First-principles data

## Sm3Ir2Si2 (space group No. 63)
r2SCAN meta-GGA results
real part of the dielectric constant at a wavelength of 633 nm: 3.6
imaginary part of the dielectric function at 633 nm: 17